formula, space group, system, functional, remark, result
TaFe4Hg, No. 216, -, DFT (PBEsol), -, lowest optical phonon at the zone centre (negative if imaginary) 132.6 cm⁻¹
InAl4P4Sb, No. 160, -, r2SCAN meta-GGA, -, volume 23.1 Å³ per atom
CaFeOTe, No. 11, +1% biaxial strain in the (001) plane, r2SCAN meta-GGA, -, "largest spin moment on one atom 3.417 μB; energy relative to the unstrained cell 1.432 meV/atom; mean in-plane stress, positive in tension 1.229 GPa"
Mg2SnZn2Te5, No. 119, -, DFT (PBEsol), -, volume 33.1 Å³ per atom
bromine azide (N3Br), No. 36, at 4 GPa, rev-vdW-DF2, -, calculated band gap 1.28 eV
Au4CuAg4, No. 121, on the lattice of Au4CuIn4, r2SCAN meta-GGA, doubtful: this method may have relaxed the cell to another structure than the given one, density of states within about 0.2 eV of the Fermi level 0.275 states/eV per atom
In3PAsSb, No. 6, -, DFT-LDA, doubtful: it includes the strain energy of another functional's geometry, formation energy -0.14 eV per atom
Cu6SiGe, No. 25, -2% uniaxial strain along [100], MACE-MPA-0 (machine-learned potential), -, volume 12.4 Å³ per atom
AlSiSb, No. 156, -3% biaxial strain in the (11-20) plane, DFT (PBEsol), -, "energy relative to the unstrained cell 18.67 meV/atom; mean in-plane stress, positive in tension -3.823 GPa"
HfNi2Si2, I4/mmm, -0.75% uniaxial strain along [100], r2SCAN meta-GGA, -, lattice constant c 9.638 Å; density 8.809 g/cm³; mean distance to the nearest neighbour 2.367 Å; shortest distance from Hf to its first shell of neighbours 2.864 Å; longest distance from Hf to its first shell of neighbours 3.055 Å; mean transverse strain 0.237 %
V3MoN2, P3m1, -, PET-MAD-S 1.6 (machine-learned potential), -, formation energy -0.84 eV per atom
Sn3Ge2SiN8, No. 160, "+1% uniaxial strain along [1-100], other dimensions held", HSE06 hybrid DFT, -, mean distance to the nearest neighbour 1.930 Å; shortest distance from Si to its first shell of neighbours 1.784 Å; longest distance from Si to its first shell of neighbours 1.861 Å